RhZn2Ga (space group P4/mmm), neutral V_{Ga}, 32-atom supercell by HSE03 => density of states within about 0.4 eV of the Fermi level 0.348 states/eV per atom
CoFe (space group P-6m2) by PBEsol (remark: doubtful: it relaxed to a cell whose proportions differ from the given one's by over 8%) => density of states within about 0.4 eV of the Fermi level 1.849 states/eV per atom, spin polarisation near the Fermi level 4.99 %, largest spin moment on one atom 0.145 μB; vs measured: Fe0.5Co0.5 (alloy): ordered moment = 2.9 μB (for Fe, neutron diffraction)
Ta3W3B4 (space group C2), neutral V_{B} (site 2 of 3), 30-atom supercell by SOGGA11 => density of states within about 0.4 eV of the Fermi level 0.301 states/eV per atom
MgRh6Si4 (space group P-6m2) by PBEsol => density of states within about 0.4 eV of the Fermi level 0.384 states/eV per atom